First-principles data

At the LAK on r²SCAN geometries level, an O atom (bonded to 1 In and 2 Ga; 2.40 Å from the defect) at an O vacancy holding one H (charge -1; as H on metal; the missing O was bonded to 1 In, 2 Ga and 1 Zn; nearest metals Ga at 1.8 Å, Ga at 2.2 Å, In at 2.5 Å, Ga at 3.0 Å and Zn at 3.2 Å) in amorphous InGaZnO_x (In/Ga/Zn molar ratio 3/2/1) (remark: such values missed their lab check; a learned potential made the glass; it may ionize in a larger cell; metals trap two of the electrons, and in HSE06 such forms are almost never as stable as charge +1; includes a lasting rearrangement of the glass) shows a ¹⁷O quadrupole coupling constant (C_Q) of 4.71 MHz.

According to LAK on r²SCAN geometries, an O atom (bonded to 3 In; 1.60 Å from the defect) at interstitial H (charge -1; as a hydroxyl; nearest metals Zn at 2.3 Å, In at 2.4 Å, In at 2.5 Å, In at 3.0 Å and In at 3.2 Å) in amorphous InGaZnO_x (In/Ga/Zn molar ratio 3/1/1) (remark: such values missed their lab check; a learned potential made the glass; it may ionize in a larger cell; metals trap two of the electrons, and in HSE06 such forms are almost never as stable as charge +1) has a ¹⁷O quadrupole coupling constant (C_Q) of 4.14 MHz.

At the HSE06 on r²SCAN geometries level, an O atom (bonded to 3 In and 1 Zn; 3.06 Å from the defect) at interstitial H (charge -1; as H on metal; nearest metals Zn at 1.6 Å, In at 1.9 Å, Zn at 2.2 Å, In at 3.2 Å and In at 3.2 Å) in a-InZnO (In:Zn = 1:1) (remark: such values missed their lab check; a learned potential made the glass; usually not the lowest form at this charge) shows a ¹⁷O quadrupole coupling constant (C_Q) of -1.90 MHz.

According to HSE06 on r²SCAN geometries, an O atom (bonded to 2 In and 1 Zn; to 3 In and 1 Zn without the defect; 2.75 Å from the defect) at an O vacancy (charge +2; the missing O was bonded to 3 In; nearest metals In at 2.3 Å, In at 2.4 Å, In at 2.4 Å, In at 3.2 Å and In at 3.5 Å) in a-InZnO (In:Zn = 5:1) (remark: such values missed their lab check; a learned potential made the glass) has a ¹⁷O quadrupole coupling constant (C_Q) of 5.26 MHz.

According to r²SCAN with semicore states, an O atom (bonded to 1 Ga and 2 Zn at 1.80 to 1.93 Å) in a-GaZnO (Ga:Zn = 2:1) (non-defective cell, melt-quench realization 8) (remark: such values missed their lab check; a learned potential made the glass; the sign means little, as η is near 1) has a ¹⁷O quadrupole coupling constant (C_Q) of -3.86 MHz.

According to LAK on r²SCAN geometries, an O atom (bonded to 3 Ga at 1.84 to 1.89 Å) (the lower in coupling of 2 such) in a-InGaO (In:Ga = 1:5) (non-defective cell, melt-quench realization 8) (remark: such values missed their lab check; a learned potential made the glass) has a ¹⁷O quadrupole coupling constant (C_Q) of 4.27 MHz.

At the r2SCAN meta-GGA level, an O atom (bonded to 2 Ga and 2 Zn; 2.68 Å from the defect) at an O vacancy holding two H (charge +2; as one H on metal and a hydroxyl; the missing O was bonded to 1 In, 1 Ga and 2 Zn; nearest metals Zn at 1.9 Å, Zn at 2.0 Å, Ga at 2.2 Å, In at 2.4 Å and Ga at 3.5 Å) in amorphous InGaZnO_x (In/Ga/Zn molar ratio 1/4/1) (remark: such values missed their lab check; a learned potential made the glass; the structure isn't a minimum in HSE06) shows a ¹⁷O quadrupole coupling constant (C_Q) of -2.73 MHz and a quadrupolar asymmetry parameter ηQ of 0.71.

At the r2SCAN meta-GGA level, an O atom (bonded to 3 Ga; 2.48 Å from the defect) at interstitial H (charge -1; as H on metal; nearest metals Ga at 1.6 Å, Ga at 2.0 Å, Ga at 2.9 Å, Ga at 3.0 Å and In at 3.1 Å) in a-InGaO (In:Ga = 1:2) (remark: such values missed their lab check; a learned potential made the glass; usually not the lowest form at this charge) shows a ¹⁷O quadrupole coupling constant (C_Q) of 6.11 MHz and a quadrupolar asymmetry parameter ηQ of 0.16.

According to HSE06 on r²SCAN geometries, an O atom (bonded to 3 Ga; 3.26 Å from the defect) at an O vacancy (charge +2; the missing O was bonded to 3 Ga; nearest metals Ga at 2.4 Å, Ga at 2.7 Å, Ga at 2.8 Å, Ga at 3.0 Å and Ga at 3.0 Å) in amorphous Ga2O3 (remark: such values missed their lab check; a learned potential made the glass) has a ¹⁷O quadrupole coupling constant (C_Q) of 4.04 MHz.

At the r²SCAN with semicore states level, an O atom (bonded to 3 Ga at 1.78 to 1.92 Å) in a-GaZnO (Ga:Zn = 5:1) (non-defective cell, melt-quench realization 5) (remark: such values missed their lab check; a learned potential made the glass) shows a ¹⁷O quadrupole coupling constant (C_Q) of 4.53 MHz.

According to r2SCAN meta-GGA, an O atom (bonded to 3 Ga; 2.61 Å from the defect) at an O vacancy with one H 2.0 Å away (charge -1; as H on metal; the missing O was bonded to 1 In and 2 Ga; the metals nearest to the vacant site are In at 1.5 Å, Ga at 2.0 Å, Ga at 2.6 Å, Zn at 3.3 Å and Ga at 3.4 Å) in amorphous In-Ga-Zn oxide (In:Ga:Zn = 2:3:1) (remark: such values missed their lab check; a learned potential made the glass; it may ionize in a larger cell; metals trap two of the electrons, and in HSE06 such forms are almost never as stable as charge +1) has a ¹⁷O quadrupole coupling constant (C_Q) of 4.74 MHz and a quadrupolar asymmetry parameter ηQ of 0.50.

At the r2SCAN meta-GGA level, an O atom (bonded to 1 In, 1 Ga and 2 Zn; 2.53 Å from the defect) at interstitial H (charge -1; as H on metal; nearest metals Zn at 1.7 Å, Ga at 1.8 Å, In at 2.6 Å, Ga at 3.0 Å and Zn at 3.0 Å) in amorphous In-Ga-Zn oxide (In:Ga:Zn = 2:1:3) (remark: such values missed their lab check; a learned potential made the glass; usually not the lowest form at this charge) shows a ¹⁷O quadrupole coupling constant (C_Q) of -2.35 MHz and a quadrupolar asymmetry parameter ηQ of 0.64.